Calculated properties

crystal, case, functional, remark, highest temperature of the ALD window (scanned from 50 to 400 °C) [°C]
"thermal ALD of Ru on Ru(0001) from Ru(chd)(CO)3, then O2", "doses: 10 Pa for 2 s then 100 Pa for 10 s, with 5 s purges, chd: 1,3-cyclohexadiene", a mean-field microkinetic model on optB88-vdW//rev-vdW-DF2 (worse than guessing on published processes), "this model missed its lab check; the model has no sink for the precursor's carbon, so any that stays limits growth; no sign that the precursor is stable", 75
thermal atomic layer deposition of rhodium on Rh(211) from rhodium acetylacetonate (Rh(acac)3) and H₂O, "doses: 10 Pa for 2 s then 100 Pa for 10 s, with 5 s purges, acac: acetylacetonate", a mean-field microkinetic model on optB88-vdW//rev-vdW-DF2 (worse than guessing on published processes), "this model missed its lab check; every site acts as a step edge in the model; the model has no sink for the precursor's carbon, so any that stays limits growth; no sign that the precursor is stable; saturation is unsure, as dense layers rebuild the surface", 400
thermal (plasma-free) ALD of Mo on the (321) face of molybdenum with each Mo((CH₃)₃CN)2(N(CH₃)₂)2 dose followed by a dose of H₂O, "doses: 10 Pa for 2 s then 100 Pa for 10 s, with 5 s purges", a mean-field microkinetic model on optB88-vdW//rev-vdW-DF2 (worse than guessing on published processes), "this model missed its lab check; every site acts as a step edge in the model; the model has no sink for the precursor's carbon, so any that stays limits growth; no sign that the precursor is stable; saturation is unsure, as dense layers rebuild the surface", 400
"thermal ALD of Ir on Ir(111) from Ir(CH2CHCHCH2)Cp, then HI, then H2", "doses: 10 Pa for 2 s then 100 Pa for 10 s then 100 Pa for 10 s, with 5 s purges", a mean-field microkinetic model on r2SCAN+rVV10//rev-vdW-DF2 (worse than guessing on published processes), "this model missed its lab check; the model has no sink for the precursor's carbon, so any that stays limits growth; no sign that the precursor is stable", 400